Calculated properties

| Crystal | Symmetry | System | Theory | Result |
|---|---|---|---|---|
| Y4PbPTe2 | Imma | - | r2SCAN meta-GGA | D(E) averaged from about 0.4 eV below to about 0.4 eV above E$_F$ 0.267 states/eV per atom; VRH shear modulus G 41.97 GPa; polycrystalline Young's modulus (Hill) 104.0 GPa; Hill-averaged Poisson ratio 0.238; polycrystalline longitudinal sound velocity 4.434 km/s; transverse elastic wave velocity in the polycrystal 2.598 km/s |
| NiZn13 | C2/m | - | DFT (PBEsol) | D(E) averaged from about 0.4 eV below to about 0.4 eV above E$_F$ 0.234 states/eV per atom |
| ordered Hf$_{0.5}$Zr$_{0.5}$MoSi | Pmn2$_1$, #31 | - | r2SCAN+SOC | D(E) averaged from about 0.4 eV below to about 0.4 eV above E$_F$ 0.421 states/eV per atom |
| TiCuAgF8 | P3m1 | - | r2SCAN meta-GGA | D(E) averaged from about 0.4 eV below to about 0.4 eV above E$_F$ 0.149 states/eV per atom; spin polarisation of the electronic states near the Fermi level -60.54 %; maximum spin magnetic moment on a single atom 0.826 μB |
| Ti$_8$Co$_7$Ir | I4/mmm, #139 | at 4 GPa | r2SCAN meta-GGA | D(E) averaged from about 0.4 eV below to about 0.4 eV above E$_F$ 0.650 states/eV per atom; spin polarisation of the electronic states near the Fermi level 65.49 %; maximum spin magnetic moment on a single atom 1.455 μB |
| TaTi$_3$Si$_4$C$_8$ | R3m, #160 | at 8 GPa | DFT (PBEsol) | D(E) averaged from about 0.4 eV below to about 0.4 eV above E$_F$ 0.176 states/eV per atom |
| ordered Pt$_5$Al$_{0.5}$Ga$_{0.5}$As | I4/mmm, #139 | - | BEEF-vdW | D(E) averaged from about 0.4 eV below to about 0.4 eV above E$_F$ 0.245 states/eV per atom |
| Si$_2$CGe | Cmm2, #35 | +1% uniaxial deformation along [001] | DFT (PBEsol) | D(E) averaged from about 0.4 eV below to about 0.4 eV above E$_F$ 0.082 states/eV per atom; strain energy E$_s$ 0.605 meV per atom; uniaxial stress σ (positive in tension) 1.473 GPa |
| Co$_6$Sn$_5$Al | Cmmm, #65 | non-spin-polarized | r2SCAN+rVV10 | D(E) averaged from about 0.4 eV below to about 0.4 eV above E$_F$ 0.904 states/eV per atom |
| TaWO$_5$ | C2/c, #15 | in the VWO$_5$ lattice | DFT-LDA | D(E) averaged from about 0.4 eV below to about 0.4 eV above E$_F$ 0.388 states/eV per atom |
| Fe$_5$B$_2$Si | I4/mcm, #140 | - | r2SCAN meta-GGA | D(E) averaged from about 0.4 eV below to about 0.4 eV above E$_F$ 0.559 states/eV per atom; spin polarisation of the electronic states near the Fermi level -39.22 %; maximum spin magnetic moment on a single atom 2.492 μB |
| In2Pt | I4/mcm | on the lattice of In2Cu | OFR2 | D(E) averaged from about 0.4 eV below to about 0.4 eV above E$_F$ 0.367 states/eV per atom |
| ordered SnSe$_{0.25}$S$_{0.75}$Te | Cm, #8 | - | TM | D(E) averaged from about 0.4 eV below to about 0.4 eV above E$_F$ 0.215 states/eV per atom |
| MnFePtNi | Pmmm, #47 | - | DFT (PBEsol) | D(E) averaged from about 0.4 eV below to about 0.4 eV above E$_F$ 0.901 states/eV per atom; maximum spin magnetic moment on a single atom 3.013 μB |
| VRu$_5$ZrN$_7$ | R3m, #160 | in the VTi$_5$ZrN$_7$ lattice | r2SCAN+rVV10 | D(E) averaged from about 0.4 eV below to about 0.4 eV above E$_F$ 0.527 states/eV per atom; spin polarisation of the electronic states near the Fermi level -0.90 %; maximum spin magnetic moment on a single atom 1.052 μB |
| AgPSe | Pnma | +0.8% biaxial strain in the (001) plane | DFT-LDA | D(E) averaged from about 0.4 eV below to about 0.4 eV above E$_F$ 0.158 states/eV per atom |